Calculated properties

According to DFT-r2SCAN, Co3C (space group Pnma) has a ρ_calc of 8.69 g/cm^3, an energy relative to competing phases of 234 meV/atom, a cohesive energy of the solid of 5.21 eV per atom and a D(E_F) of 0.82 per eV per atom. Experimentally, Co3C (Pnma) has a density of 8.07 g/cm³ (X-ray density). According to the RPA on formation and cohesion (on r2SCAN's orbitals), CaMgTe2 (space group R-3m, rhombohedral) has a RPA atomization energy per atom of 3.29 eV per atom and an E_f (RPA) of -1.45 eV per atom. At the DFT-r2SCAN level, ScFe6Ge4 (space group R-3m, rhombohedral) shows a calculated energy gap of 0.00 eV. At the DFT-r2SCAN level, the wolframite-type gallium tantalate(010) surface (space group P2/c, monoclinic) shows an ionization potential of 7.64 eV. At the r2SCAN+rVV10 level, HfAsTe (space group Immm, orthorhombic) shows a net magnetic moment μ of 0.00 μB per atom. At the DFT-r2SCAN level, Ag6SbF12 (space group R-3, rhombohedral) (remark: the magnetic order is undecided) shows a maximum atomic magnetic moment μ_max of 0.11 μ_B, a saturation magnetization of 0.04 T and an unsigned degree of spin polarisation at E_F of 92 %. At the DFT-r2SCAN level, Fe13Co3 (space group P4/mmm) shows a maximum atomic magnetic moment μ_max of 2.84 μ_B, a saturation magnetization of 2.51 T, an unsigned degree of spin polarisation at E_F of 48 % and an energy by which FM order is favored over the best competing order of 197 meV per magnetic atom. According to DFT-r2SCAN, Li2BaGa2Ge2 (space group R-3m) has a modulus of rigidity (G) of 36 GPa and an E of 87 GPa.